Compound; Symmetry; Theory; Density [g/cm3]; Energy above the lowest-energy combination of other phases [meV/atom]; Fermi-level density of states [per eV per atom]
Er3AsS2; Immm, orthorhombic; r2SCAN; 8.31; 2; 0.35